1. w-aluminum nitride, Ti_{Al} defect, charge 0, spin 1/2, about Cs symmetry, nucleus: Al with 4 N at 1.88 to 1.90 Å, 3.16 Å from the atom with the most spin, mean of 2 alike: hybrid DFT (HSE06) (remark: the isotropic part lacks core polarization) isotropic component of the aluminum-27 hyperfine interaction 8.59 MHz, ²⁷Al dipolar hyperfine coupling b (A∥ = a_iso + 2b) 0.91 MHz